First-principles data

Compound & System & Functional & Remark & log10 of the uptake rate on oxidised Cu over that on SiO2 at 150 °C & log10 of the uptake rate on oxidised Cu over that on SiO2 at 250 °C & log10 of the uptake rate on oxidised Cu over that on SiO2 at 350 °C \\
\hline
Cu2O(100) with 5.6 bridging OH per nm² (a model of copper's native oxide) versus amorphous SiO2 with 4.1 OH per nm² & initial uptake of HfCl4 after the inhibitor trimethoxy(propyl)silane (100 Pa; a layer with a one-molecule gap in each cell wherever it stays), precursor at 10 Pa & transition-state theory on optB88-vdW//r2SCAN+rVV10 (no better than guessing on published processes) & r2SCAN+rVV10 missed its lab check on sticking probabilities; first steps on ideal surfaces, not a film's selectivity; one patch of a glass that a learned potential made; the slab has a lower form; this approach missed its lab check on selectivity & 0.0 & 0.0 & 0.0 \\